First-principles data

Within r²SCAN+rVV10, a bilayer of α-In2Se3 (fourfold side down) on α-In2Se3 (fourfold side up) midway between AcBbA BcCaB and AcBbA CaAbC stacking (in-plane lattice strained +2% along both axes, site letters run upward, cations lowercase and anions uppercase) (remark: not checked against measurements; a layer's own planes slip at some shifts, so it may keep its form only by symmetry) is found to have an energy relative to AcBbA BcCaB stacking of 23.16 meV per unit cell and an interlayer spacing between the facing atomic planes of 3.244 Å.